Calculated properties

With PBEsol+DMFT, we obtain for the (111) surface of CrIr3 in Pm-3m, #221 (8.7 Å thick layer) a max. long-lived d moment (PM state) of 1.752 μ_B, a maximum equal-time d-shell moment of 2.689 μ_B and an effective mass enhancement of 1.770. Calculations on niobium at the lanthanum position (site 1 of 2) in bixbyite lanthanum oxide (1 out of 16) with PBEsol+DMFT yield a max. long-lived d moment (PM state) of 1.747 μ_B and a maximum equal-time d-shell moment of 2.073 μ_B. With PBEsol+DMFT, we obtain for the (010) surface of VHf3NbC5 in Imm2, #44 (4.5 Å thick layer) a max. long-lived d moment (PM state) of 0.209 μ_B, a maximum equal-time d-shell moment of 1.747 μ_B and an effective mass enhancement of 1.091. Calculations on a neutral rhodium-on-chromium antisite in CrFe4Rh in F-43m, #216 (periodic cell with 24 atoms) with PBEsol+DMFT yield a max. long-lived d moment (PM state) of 1.509 μ_B and a maximum equal-time d-shell moment of 2.662 μ_B. With PBEsol+DMFT, we obtain for Fe4PtNi in Pmmm a max. long-lived d moment (PM state) of 2.033 μ_B and a maximum equal-time d-shell moment of 2.504 μ_B. Calculations on the (010) surface of FeNi5 in Cmmm, #65 (5.2 Å thick layer) with PBEsol+DMFT yield a max. long-lived d moment (PM state) of 2.417 μ_B and a maximum equal-time d-shell moment of 2.669 μ_B. With PBEsol+DMFT, we obtain for WMn2Pt9 in P4/mmm, #123 a max. long-lived d moment (PM state) of 4.070 μ_B and a maximum equal-time d-shell moment of 4.156 μ_B. Calculations on the (001) surface of TiRuO4 in P21/c, #14 (4.9 Å thick layer) with PBEsol+DMFT yield a max. long-lived d moment (PM state) of 0.890 μ_B, a maximum equal-time d-shell moment of 1.748 μ_B and an effective mass enhancement of 1.853.